{"compound": "amorphous InGaZnO4 with 6.9 OH per nm²", "system": "C atom (in CO; bonded to O, and to O and In of the surface) of reacted CO (turned into CHO2 (with OH from the slab, on In and Zn)), coverage 0.86 per nm²", "method": "r²SCAN+rVV10", "remark": "one small patch, and a learned potential made the glass; the surface is metastable, as it has a lower form; other products may be lower", "d_C-O [Å]": 1.22, "C–O bond length to the surface [Å]": 1.35, "C–In bond length to the surface [Å]": 2.24, "perpendicular height above the outermost heavy atom of the adsorbate-free substrate [Å]": 0.1}
{"compound": "amorphous SiO2 with 4.1 OH/nm²", "system": "tricarbonyl(trimethylenemethane)ruthenium adsorbed on a full inhibitor layer of trimethoxy(propyl)silane (bound by Si(nPr)(OMe)3 + H* → SiC5H13O2* + CH4O; 2.8 per nm²), lateral cell area 1.45 nm², under 10 Pa of gas", "method": "transition-state theory on ωB97M-V//r²SCAN+rVV10", "remark": "not checked against measurements; one patch of a glass that a learned potential made; the slab has a lower form; with estimated vibrations", "log₁₀ of the equilibrium fractional surface coverage of the undissociated molecule at 250 °C, reactions excluded": -9.6}
{"compound": "m-hafnium oxide", "system": "complex formed by an In dopant on a Hf site and a N dopant on an O site, charge +4, at a 3-fold site of O, C1 symmetry, local vibrational mode: the 2nd highest of 3, mainly a stretch of O-N", "method": "RPBE at r²SCAN's lattice", "remark": "its lab check passed, but had no case like this; the structure may be metastable in r2SCAN", "harmonic vibrational frequency [cm⁻¹]": 1122}
{"compound": "Si (silicon)", "system": "Ga–vacancy pair, μ_tot(q = 0) = 1 μB, μ_tot(q = -1) = 2 μB", "method": "HSE06 + one-dimensional multiphonon theory", "remark": "the spin is unsure; such values missed their lab check badly, and real capture can be far faster", "electron trapping cross-section at 300 K, direct multiphonon mechanism, trap charge 0 before capture [cm²]": 3.6e-16, "electron trapping cross-section at 150 K, direct multiphonon mechanism, trap charge 0 before capture [cm²]": 7.8e-17, "electron trapping cross-section at 450 K, direct multiphonon mechanism, trap charge 0 before capture [cm²]": 5.7e-16, "electron trapping coefficient at 300 K via direct multiphonon emission, trap charge state 0 prior to capture [cm³/s]": 7.4e-09, "thermal activation energy of σ_n near 300 K, electron capture at q = 0 [eV]": 0.04}
{"compound": "Ru(CH2CHCHCH2)(PhEt) adsorbed on Ru(0001) precovered with 1.3 PhEt per nm²", "system": "1.59 nm² cell, PhEt: ethylbenzene", "method": "rev-vdW-DF2", "remark": "this method missed its lab check on clean surfaces", "adsorption energy E_ads (negative = bound) [eV]": -2.61, "E_ads − E_ads(clean surface), positive if weaker [eV]": 0.78}